Simulation summary

crystal & case & theory & remark & result \\
\hline
Σ3 [1$\bar{1}$0] (22$\bar{1}$)/(001) asymmetrical tilt grain boundary in bcc tungsten & - & PBEsol + Landauer transport & the same calculation in r2SCAN missed its lab check & area-specific resistance 1.49 fΩ m²; mean reflection coefficient for electrons arriving from the (22$\bar{1}$) grain 57.4 %; mean reflection coefficient for electrons arriving from the (001) grain 59.3 %; Landauer conductance per unit area 0.3917 ×10¹⁵ S/m² \\
Mo-Mo contact between bcc (110) faces with interfacial O at 14.2 at/nm² & stacking from bottom to top, close-packed rows parallel & PBEsol + Landauer transport & the same calculation in r2SCAN missed its lab check on sharp joins of pure metals; an idealized interface & area-specific resistance 3.44 fΩ m²; mean electron reflectance 80.4 %; Landauer conductance per unit area 0.2336 ×10¹⁵ S/m² \\
F-decorated C54 TiSi$_2$(001)/C54 TiSi$_2$(001) interface (3.4 F atoms nm⁻²) & stack reads bottom to top, no relative rotation of close-packed rows, lattice constants a < b < c & LAK + Landauer transport & the same calculation in r2SCAN missed its lab check on sharp joins of pure metals; an idealized interface & area-specific resistance 1.97 fΩ m²; mean electron reflectance 51.7 %; Landauer conductance per unit area 0.2622 ×10¹⁵ S/m² \\
the (33-61) twin boundary in WC-type TaN & - & r2SCAN + Landauer transport & this method missed its lab check on pure metals' clean boundaries; sensitive to the cell, as the crystal has few channels & area-specific resistance 170 fΩ m²; mean electron reflectance 85.4 %; Landauer conductance per unit area 0.005033 ×10¹⁵ S/m² \\
CsCl-type NiAl(110) / 4 atomic planes of bcc Ta(110) / CsCl-type NiAl(110) junction & listed from the bottom up, matched at 4:6:4 surface cells, each crystal's close-packed rows turned from the last one's by 16° then 16° & r2SCAN + Landauer transport & this method missed its lab check on sharp joins of pure metals; an idealized interface & area-specific resistance 1.96 fΩ m²; mean electron reflectance 66.8 %; Landauer conductance per unit area 0.3410 ×10¹⁵ S/m² \\
fcc Cu(111) / L12 Al3Lu(111) junction & stack given from the bottom upwards, 16:3 matched surface cells, coherency strain up to 0.4%, azimuthal misorientation 30° between successive crystals' close-packed rows & PBEsol + Landauer transport & the same calculation in r2SCAN missed its lab check on sharp joins of pure metals; an idealized interface & area-specific resistance 1.37 fΩ m²; 1 − T̄ for electrons incident from the lower Cu (T̄ = mean transmission probability) 66.7 %; mean electron reflection probability for incidence from the upper Al$_3$Lu 35.0 %; Landauer conductance per unit area 0.3713 ×10¹⁵ S/m² \\
Σ9 (221)[1-10] symmetric tilt grain boundary in CsCl-type RhAl & - & LAK + Landauer transport & the same calculation in r2SCAN missed its lab check on pure metals' clean boundaries & area-specific resistance 2.34 fΩ m²; mean electron reflectance 48.6 %; Landauer conductance per unit area 0.2083 ×10¹⁵ S/m² \\
Ru(hcp)(0001) / a-W$_2$B, about 10 Å, melt-quenched / Ru(hcp)(0001) & lowest-energy of 3 small samples, layers listed bottom to top, close-packed rows parallel & LAK + Landauer transport & the same calculation in r2SCAN missed its lab check on sharp joins of pure metals; a learned potential made the glass; the film has reacted with the leads & area-specific resistance 2.40 fΩ m²; mean electron reflectance 80.3 %; Landauer conductance per unit area 0.3341 ×10¹⁵ S/m² \\
Σ53 (6-41)[11-2] symmetric tilt grain boundary in fcc Ir & - & LAK + Landauer transport & the same calculation in r2SCAN missed its lab check & area-specific resistance 0.576 fΩ m²; mean electron reflectance 53.5 %; Landauer conductance per unit area 0.9300 ×10¹⁵ S/m² \\
fcc Au Σ17[001](530) symmetric tilt GB & - & LAK + Landauer transport & the same calculation in r2SCAN missed its lab check & area-specific resistance 0.157 fΩ m²; mean electron reflectance 12.3 %; Landauer conductance per unit area 0.7861 ×10¹⁵ S/m² \\
the fcc Rh(001) / 15.6 O atoms per nm² / fcc Rh(001) junction & listed from the bottom up, close-packed rows parallel & LAK + Landauer transport & the same calculation in r2SCAN missed its lab check on sharp joins of pure metals; an idealized interface & area-specific resistance 0.744 fΩ m²; mean electron reflectance 64.2 %; Landauer conductance per unit area 0.8625 ×10¹⁵ S/m² \\
fcc-Ir(111)/C11b-MoSi$_2$(110) interface & bottom-up, matched 3:1 in-plane cells, ≤ 2.2% lattice strain, aligned close-packed directions & PBEsol + Landauer transport & the same calculation in r2SCAN missed its lab check on sharp joins of pure metals; an idealized interface; sensitive to the cell, as the crystal has few channels & area-specific resistance 12.1 fΩ m²; 1 − T̄ for electrons incident from the lower Ir (T̄ = mean transmission probability) 96.9 %; mean electron reflection probability for incidence from the upper MoSi$_2$ 50.7 %; Landauer conductance per unit area 0.06093 ×10¹⁵ S/m² \\
fcc-Rh(111)/rs-TiC(001)/fcc-Rh(111) with a 4-atomic-layer TiC film & lowest layer named first, shared in-plane supercell holding 15:10:15 surface cells, peak strain 1.4%, angle between close-packed rows across the lower interface 4°, across the upper 4°, metal on the two sides in twinned orientations & r2SCAN + Landauer transport & this method missed its lab check on sharp joins of pure metals; an idealized interface; it has moments that may be an artifact & area-specific resistance 3.21 fΩ m²; mean electron reflectance 87.7 %; Landauer conductance per unit area 0.2734 ×10¹⁵ S/m² \\
Σ89 (850)[001] symmetric tilt grain boundary in fcc Al & - & r2SCAN + Landauer transport & this method missed its lab check & area-specific resistance 0.413 fΩ m²; mean electron reflectance 36.5 %; Landauer conductance per unit area 0.8828 ×10¹⁵ S/m² \\
CsCl-type RuAl(110) / about 10 Å of melt-quenched TiN / CsCl-type RuAl(110) junction & lowest-energy of 3 small samples, layers listed bottom to top, close-packed rows parallel & r2SCAN + Landauer transport & this method missed its lab check on sharp joins of pure metals; a learned potential made the glass & area-specific resistance 5.48 fΩ m²; mean electron reflectance 88.2 %; Landauer conductance per unit area 0.1610 ×10¹⁵ S/m² \\
CsCl-type NiAl(110) / 6.9 O atoms nm⁻² / CsCl-type NiAl(110) & stacking from bottom to top, close-packed rows parallel & PBEsol + Landauer transport & the same calculation in r2SCAN missed its lab check on sharp joins of pure metals; an idealized interface & area-specific resistance 1.70 fΩ m²; mean electron reflectance 63.7 %; Landauer conductance per unit area 0.3744 ×10¹⁵ S/m² \\
asymmetric 52.2° grain boundary (5 -11 3)/(-5 -9 7) (Σ31) in CsCl-type IrAl & - & LAK + Landauer transport & the same calculation in r2SCAN missed its lab check on pure metals' clean boundaries; may depend on the cell's size; a form of nearly equal energy has another resistance; may not be converged & area-specific resistance 11.8 fΩ m²; mean reflection coefficient for electrons arriving from the (5 $\bar{1}$1 3) grain 77.0 %; mean reflection coefficient for electrons arriving from the ($\bar{5}$ $\bar{9}$ 7) grain 77.1 %; Landauer conductance per unit area 0.06518 ×10¹⁵ S/m² \\
interlayer of nitrogen (11.4 atoms/nm²) sandwiched between Si-terminated (111) surfaces of fluorite-structure CoSi$_2$ & listed from the bottom up, close-packed rows parallel, the two leads twinned & PBEsol + Landauer transport & the same calculation in r2SCAN missed its lab check on sharp joins of pure metals; an idealized interface; a lower structure may exist & area-specific resistance 8.54 fΩ m²; mean electron reflectance 87.7 %; Landauer conductance per unit area 0.1027 ×10¹⁵ S/m² \\
the Σ11 (113)[1-10] symmetric tilt grain boundary in rock-salt TiN & - & LAK + Landauer transport & the same calculation in r2SCAN missed its lab check on pure metals' clean boundaries & area-specific resistance 2.30 fΩ m²; mean electron reflectance 74.0 %; Landauer conductance per unit area 0.3221 ×10¹⁵ S/m² \\
intrinsic stacking fault on (1 1 1) with displacement vector 1/6[1 1 -2] in fcc Cu & - & r2SCAN + Landauer transport & this method missed its lab check & area-specific resistance 0.0536 fΩ m²; mean electron reflectance 5.65 %; Landauer conductance per unit area 1.054 ×10¹⁵ S/m² \\
Σ17 (223)[1-10] symmetric tilt grain boundary in bcc Nb & - & LAK + Landauer transport & the same calculation in r2SCAN missed its lab check & area-specific resistance 0.545 fΩ m²; mean electron reflectance 50.1 %; Landauer conductance per unit area 0.9198 ×10¹⁵ S/m² \\
the D022 Al3Ti(112) / 7.3 F atoms per nm² / D022 Al3Ti(112) junction & listed from the bottom up, close-packed rows parallel, the two leads twinned & r2SCAN + Landauer transport & this method missed its lab check on sharp joins of pure metals; an idealized interface; a lower structure may exist & area-specific resistance 2.86 fΩ m²; mean electron reflectance 59.6 %; Landauer conductance per unit area 0.2082 ×10¹⁵ S/m² \\
Cu (fcc)/RhSi (B20) interface in the (111)/(001) orientation & stack given from the bottom upwards, 15:4 matched surface cells, coherency strain up to 2.4%, azimuthal misorientation 6° between successive crystals' close-packed rows & LAK + Landauer transport & the same calculation in r2SCAN missed its lab check on sharp joins of pure metals; an idealized interface; sensitive to the cell, as the crystal has few channels & area-specific resistance 15.2 fΩ m²; 1 − T̄ for electrons incident from the lower Cu (T̄ = mean transmission probability) 95.8 %; mean electron reflection probability for incidence from the upper RhSi 47.0 %; Landauer conductance per unit area 0.04691 ×10¹⁵ S/m² \\
hcp Ru(0001) / δ-Ni2Si(010) junction & stack given from the bottom upwards, 11:2 matched surface cells, coherency strain up to 1.8%, azimuthal misorientation 1° between successive crystals' close-packed rows & r2SCAN + Landauer transport & this method missed its lab check on sharp joins of pure metals; an idealized interface & area-specific resistance 1.50 fΩ m²; 1 − T̄ for electrons incident from the lower Ru (T̄ = mean transmission probability) 76.8 %; mean electron reflection probability for incidence from the upper Ni$_2$Si 41.1 %; Landauer conductance per unit area 0.3930 ×10¹⁵ S/m² \\
the fcc Ir(111) / 4 atomic planes of rock-salt TaN(001) / fcc Ir(111) junction & listed from the bottom up, matched at 15:10:15 surface cells, strained by up to 1.5%, each crystal's close-packed rows turned from the last one's by 4° then 4°, the two leads twinned & LAK + Landauer transport & the same calculation in r2SCAN missed its lab check on sharp joins of pure metals; an idealized interface & area-specific resistance 7.57 fΩ m²; mean electron reflectance 93.4 %; Landauer conductance per unit area 0.1233 ×10¹⁵ S/m² \\
N-terminated rock-salt TiN(111) / bcc W(110) junction & bottom-up, matched 9:10 in-plane cells, ≤ 0.9% lattice strain, aligned close-packed directions & r2SCAN + Landauer transport & this method missed its lab check on sharp joins of pure metals; an idealized interface & area-specific resistance 1.49 fΩ m²; average electron backscattering probability at the interface for incidence from the lower TiN 69.5 %; ⟨R⟩ for electrons impinging from the top W lead 50.6 %; Landauer conductance per unit area 0.4032 ×10¹⁵ S/m² \\
fcc Ag (bottom) / fcc Ir (top) interface on (111) planes & stack given from the bottom upwards, 12:13 matched surface cells, coherency strain up to 1.3%, azimuthal misorientation 16° between successive crystals' close-packed rows & PBEsol+SOC + Landauer transport & the same calculation in r2SCAN missed its lab check; an idealized interface & area-specific resistance 0.707 fΩ m²; 1 − T̄ for electrons incident from the lower Ag (T̄ = mean transmission probability) 25.6 %; ⟨R⟩ for electrons impinging from the top Ir lead 64.1 %; Landauer conductance per unit area 0.6352 ×10¹⁵ S/m² \\
L12 Al$_3$Sc(111)/L12 Al$_3$Sc(111) interface with 3.5 × 10¹⁴ C atoms/cm² & stack order bottom → top, close-packed atomic rows parallel, both electrodes aligned & PBEsol + Landauer transport & the same calculation in r2SCAN missed its lab check on sharp joins of pure metals; an idealized interface; a lower structure may exist & area-specific resistance 1.10 fΩ m²; mean electron reflectance 37.3 %; Landauer conductance per unit area 0.3395 ×10¹⁵ S/m² \\
(332)[1-10] symmetric tilt grain boundary in θ-CuAl2 & - & LAK + Landauer transport & the same calculation in r2SCAN missed its lab check on pure metals' clean boundaries; may include another fault beside the boundary & area-specific resistance 0.479 fΩ m²; mean electron reflectance 31.0 %; Landauer conductance per unit area 0.6463 ×10¹⁵ S/m² \\
the CsCl-type RuAl(110) / 14.3 O atoms per nm² / CsCl-type RuAl(110) junction & listed from the bottom up, close-packed rows parallel & r2SCAN + Landauer transport & this method missed its lab check on sharp joins of pure metals; an idealized interface; it has moments that may be an artifact; a lower structure may exist & area-specific resistance 7.30 fΩ m²; mean electron reflectance 90.8 %; Landauer conductance per unit area 0.1244 ×10¹⁵ S/m² \\
MnP-type NiSi(010) / 7 F atoms nm⁻² / MnP-type NiSi(010) & stacking from bottom to top, close-packed rows parallel & r2SCAN + Landauer transport & this method missed its lab check on sharp joins of pure metals; an idealized interface; a lower structure may exist & area-specific resistance 2.27 fΩ m²; mean electron reflectance 55.8 %; Landauer conductance per unit area 0.2462 ×10¹⁵ S/m² \\
bcc Mo(110) / Al2Mo-terminated R-3c Al5Mo(0001) junction & bottom-up, matched 15:5 in-plane cells, ≤ 2.7% lattice strain, aligned close-packed directions & LAK + Landauer transport & the same calculation in r2SCAN missed its lab check on sharp joins of pure metals; an idealized interface & area-specific resistance 3.12 fΩ m²; 1 − T̄ for electrons incident from the lower Mo (T̄ = mean transmission probability) 81.4 %; mean electron reflection probability for incidence from the upper Al$_5$Mo 47.3 %; Landauer conductance per unit area 0.2060 ×10¹⁵ S/m² \\